| crystal | symmetry | method | result |
|---|---|---|---|
| Sr3NiGa2 | Pnma | DFT (r2SCAN) | states at the Fermi level per eV per atom of its element (Sr 4d) 0.58; states at the Fermi level per eV per atom of its element (Ni 3d) 0.66; states at the Fermi level per eV per atom of its element (Ga 4s) 0.025; states at the Fermi level per eV per atom of its element (Ga 4p) 1.21 |
| Pd3Ag5 | Cmmm | DFT (r2SCAN) | nearest neighbours (Pd–Ag) 2.81 Å; nearest neighbours (Ag–Ag) 2.83 Å |